Calculated properties

| Crystal | Symmetry | System | expt. | Functional | Result |
|---|---|---|---|---|---|
| HgTeSe2 | C2/m, monoclinic | - | - | r2SCAN+rVV10 | shear modulus G 18 GPa; E 45 GPa |
| N-niobium(V) oxide | C2/m, monoclinic | - | Nb2O5 (phase not stated): density 4.47 g/cm³, cohesive energy 6.79 eV per atom | DFT (r2SCAN) | ρ_calc 4.46 g/cm3; formation energy with respect to competing phases -71 meV per atom; cohesive energy 6.75 eV per atom |
| CaAg2Ga | Pnma, orthorhombic | - | - | r2SCAN, from the optical spectrum | Drude plasma energy ħω_p 2.92 eV |
| MnZr4(PO4)6 | R-3, rhombohedral | - | - | DFT (r2SCAN) | bulk modulus 100 GPa |
| Fe13Ga3 | Amm2, orthorhombic | - | - | DFT (r2SCAN) | ⟨ε2^inter⟩ (λ = 800–2500 nm) 40.5; average C_abs/V of a small sphere in water (λ = 700–1350 nm) 5.2 μm² per μm³; average C_abs/V of a small sphere in water (λ = 400–700 nm) 16.7 μm² per μm³ |
| Hf5Sn3C | P63/mcm, hexagonal | (11-22) face | - | DFT (r2SCAN) | specific surface energy 1.6 J/m² |
| Cd2GeTe4 | I-4, tetragonal | - | - | hybrid DFT (HSE06) | calculated bandgap energy 1.3 eV |
| LaYMn4Si4 | P4/mmm, tetragonal | - | - | DFT (r2SCAN) | bulk modulus 89 GPa |
| Cu2HgGeTeSe3 | Cm, monoclinic | - | - | hybrid DFT (HSE06) | magnetization M 0.0 μB per atom |
| AgPt2Se3 | P-3m1, trigonal | - | - | Boltzmann equation in r2SCAN | relative coherence contribution to the lattice thermal conductivity at room temperature (BTE, r2SCAN) 7.30 %; ratio of maximum to minimum directional lattice thermal conductivity at room temperature from the Boltzmann transport equation with the r2SCAN functional 3.96; lattice thermal conductivity along the least conductive direction at room temperature (BTE, r2SCAN) 0.70 W m⁻¹ K⁻¹; average relative linewidth ⟨Γ/ω⟩ at room temperature from the r2SCAN phonon Boltzmann equation 1.49 %; average κL at room temperature (BTE, r2SCAN) 2.08 W m⁻¹ K⁻¹; mean phonon thermal conductivity κph at room temperature and 20 nm grain size calculated with the r2SCAN functional 1.14 W m⁻¹ K⁻¹ |
| Fe2CoAl | P4/nmm | double counting: fixed, bands: r2scan, kelvin: 600 | - | r2SCAN+DMFT at 600 K with a fixed double counting | sensitivity of the electrical resistivity to a factor-of-ten decrease in the assumed scattering rate 3 %; paramagnetic PF (DMFT, 600 K) 1.6 μW/(cm K²); κel (DMFT, PM phase, T = 600 K) 7.9 W m⁻¹ K⁻¹ |
| U2NiGe2 | C2/m, monoclinic | (11-2) face | - | DFT (r2SCAN) | specific surface energy 1.4 J/m² |
| Cd3SeS2 | Fdd2, orthorhombic | - | - | r2SCAN+rVV10 | magnetization M 0.0 μB per atom |
| MgZn2N2 | P-3m1, trigonal | - | - | DFT (r2SCAN) | phonon thermal conductivity κph in the direction where it is highest, from the Boltzmann equation with r2SCAN at room temperature 3.77 W m⁻¹ K⁻¹ |
| Ba7Bi3O2 | I4/mmm, tetragonal | - | - | r2SCAN+rVV10 | shear modulus G 19 GPa; E 49 GPa |
| gadolinium ruthenate | Fd-3m, cubic | (211) face | - | DFT (r2SCAN) | specific surface energy 1.7 J/m² |